First-principles data

Within HSE06 on r²SCAN geometries, an O atom (bonded to 1 Ga and 2 Zn at 1.81 to 1.89 Å) in amorphous InGaZnO4 quenched at 3 K/ps (defect-free, quenched sample 4) (remark: such values missed their lab check; a learned potential made the glass) is found to have a ¹⁷O quadrupolar coupling constant C_Q of 4.73 MHz. An O atom (bonded to 3 Ga; 2.41 Å from the defect) at interstitial H (charge -1; as a hydroxyl; nearest metals Ga at 2.4 Å, Ga at 2.4 Å, Ga at 2.8 Å, Ga at 3.0 Å and Ga at 3.3 Å) in amorphous form of Ga2O3 was studied in HSE06 on r²SCAN geometries (remark: such values missed their lab check; a learned potential made the glass; metals trap two of the electrons, and in HSE06 such forms are almost never as stable as charge +1; includes a lasting rearrangement of the glass), where its ¹⁷O quadrupolar coupling constant C_Q equals 6.29 MHz.